Computed values

GGA-PBEsol predicts that a (110) film of Pt3Ag7 (about 9 Å thick ({111} on the underlying cubic axes), with Cu for the outermost Ag) has a WF of 5.05 eV.
HSE predicts that a thin (101̄0)-oriented layer of In1 Mg1 Ni2 (~11 Å thick, indexed on the ordered crystal's axes) has a WF of 4.36 eV.
GGA-PBEsol gives Ge7 Ta10(112̄0) in P3̄1m, no. 162 (7.7-Å-thick slab) a WF of 4.22 eV.
GGA-PBEsol gives Ni1 O3 Tl1(001) in Pnma, no. 62 (7.8-Å-thick slab) (remark: doubtful) a WF of 5.93 eV.
GGA-PBEsol predicts that the (10-10) surface of Y2ScGa6 in P6/mmm (6.3 Å film) has a WF of 4.30 eV.
DFT-LDA gives Pd3 Sb2(010) in Ibam, no. 72 (16.3-Å-thick slab) a WF of 4.67 eV.
r2SCAN+D3(BJ)-ATM gives Si-site Al (Al(Si)) in a sheet of Si1 Te1 (1/18 substitution) (remark: doubtful) a WF of 4.55 eV.
rev-vdW-DF2 gives a thin (100)-oriented layer of Ni1 Si2 Ti1 (slab thickness of about 11 Å, indexed in the ordered cell, Ti atoms nearest the surface replaced with Hf) a WF of 4.48 eV.
HSEsol predicts that Ag4 Ge2 La3 Sn2(110) in C2/m, no. 12 (12.9-Å-thick slab) has a WF of 3.61 eV.
vdW-DF3-opt1 gives the (0001) surface of CdSb2 in P-3m1 (21.9 Å film) a WF of 5.06 eV.
r²SCAN gives Ag4 Sr1(100) in I4/mmm, no. 139 (8.6-Å-thick slab) a WF of 3.31 eV.
v2-sregTM gives the (11-20) surface of Y5N in R-3m (3.5 Å film) a WF of 2.98 eV.
r²SCAN predicts that Au3 Co2 Hf3(101̄0) in P6̄2m, no. 189 (12.0-Å-thick slab) has a WF of 3.92 eV.
rVV10 predicts that a 2D form of Re1 S4 Se2 W2 in Cm, no. 8 (1-layer) (remark: doubtful) has a WF of 4.32 eV.
WC gives Sc2 Se1 Si1(010) in Cmcm, no. 63 (10.4-Å-thick slab) a WF of 3.63 eV.
r2SCAN+rVV10 gives Ba1 Mg2 Sn2(100) in P4/nmm, no. 129 (9.7-Å-thick slab) a WF of 3.56 eV.
r2SCAN-L gives a sheet of PdSeS in P3m1 (2 layers) (remark: doubtful) a WF of 4.83 eV.
GGA-PBEsol predicts that the (110) surface of Ru2PtNiAl4 in P4mm (6.4 Å film) has a WF of 4.86 eV.
HISS predicts that a (001) film of Ni3Bi2Te2 (about 12 Å thick (on the ordered crystal's own axes), with As for the outermost Bi) has a WF of 5.08 eV.
DFT-LDA gives Ni1 Sn2(010) in Pnma, no. 62 (6.0-Å-thick slab) a WF of 4.46 eV.
GGA-PBEsol predicts that Ir1 La2 Pd1(110) in P4/mmm, no. 123 (10.1-Å-thick slab) has a WF of 2.70 eV.
DFT-LDA predicts that a sheet of Hf2TaS5Te in Cm (1 layer) (remark: doubtful) has a WF of 5.07 eV.
HSE predicts that a thin (100)-oriented layer of Mo1 V3 (slab thickness ca. 9 Å, Miller indices {100} in the underlying cubic lattice, Nb substitution at the outermost V positions) has a WF of 4.16 eV.
HSE predicts that a thin (010)-oriented layer of Ag1 W5 (slab thickness ca. 14 Å, Miller indices {100} in the underlying cubic lattice, Ta substitution at the outermost W positions) has a WF of 4.43 eV.
GGA-PBEsol predicts that Co3 Ni2 Pt3(100) in Immm, no. 71 (3.6-Å-thick slab) has a WF of 5.21 eV.
rVV10 predicts that a 2D form of Ir1 Se4 Sn1 in C2/m, no. 12 (1-layer) has a WF of 5.83 eV.
SOGGA gives Al1 Zn1(110) in P4/mmm, no. 123 (9.9-Å-thick slab) a WF of 4.46 eV.
r²SCAN predicts that a thin (0001)-oriented layer of Rh3 Ta1 (~11 Å thick, outermost Rh replaced by Cu) has a WF of 4.62 eV.
GGA-PBEsol gives a neutral missing Cd atom (v(Cd)) in a sheet of At2 Cd1 (36-atom supercell) (remark: doubtful) a WF of 5.80 eV.
r²SCAN predicts that Ir1 O3(112̄0) in R3̄c, no. 167 (9.6-Å-thick slab) has a WF of 6.74 eV.
r²SCAN gives Pt5 Rh2(001) in C2/m, no. 12 (6.1-Å-thick slab) a WF of 5.12 eV.
DFT-LDA predicts that a 2D form of Se6 Ta1 Ti1 Zr1 in R3, no. 146 (thickness of 2 layers) has a WF of 5.35 eV.